DFT results

Ziman's formula (on r2SCAN's electron-phonon coupling, with PBEsol's spin-orbit correction) run on IrSi2 [Fm-3m] finished: rise of the phonon-limited resistivity with temperature at 300 K in r2SCAN, with any correction for spin-orbit coupling = 0.376 % per K
HSE06 hybrid DFT run on CuHgAlTe3 [P2221] finished: volume = 30.1 Å³/atom
HSE06+D3 run on C5H8ON2F4 [C2/c] finished: calculated band gap = 6.77 eV
r2SCAN meta-GGA run on LaBi3Ge3Se9S3 [R3c] finished: energy of formation = -0.60 eV/atom
r2SCAN meta-GGA run on Sn2SbAs2 [R-3m] finished: root-mean-square Fermi velocity = 11.79 10⁵ m/s, plasma frequency along a = 7.53 eV, plasma frequency along b = 7.53 eV, plasma frequency along c = 8.38 eV
r2SCAN meta-GGA run on Rb3KAu3Br [R-3m] finished: volume = 34.1 Å³/atom
r2SCAN meta-GGA run on LiNi2Si [Fm-3m] finished: volume = 10.3 Å³/atom
PBEsol, with the gap widened to HSE06's run on HfBr2 [P63/mmc], carriers: holes finished: electronic permittivity with the gap widened to HSE06's = 8.8, static permittivity with the gap widened to HSE06's = 9.0
r2SCAN meta-GGA run on B3O2F5(001) surface [P21/c] finished: surface energy = 0.02 J/m2
r2SCAN meta-GGA run on Cu3In9Se14 [P1] finished: bulk modulus = 28 GPa
r2SCAN+rVV10 run on Pr2Pt2O7 [Fd-3m] finished: bulk modulus = 204 GPa
r2SCAN+U run on K2ZnV2O7 [P-421m], temperature: 300 finished: lattice thermal conductivity along c at 300 K by the Boltzmann equation in r2SCAN+U = 0.64 W/(m K)